Computed values

Task: estimate the r2SCAN+D3(BJ) result for C<sub>6</sub>N<sub>6</sub>Te<sub>3</sub> (P2<sub>1</sub>/m, No. 11).
Answer: electron effective mass 0.59 m_e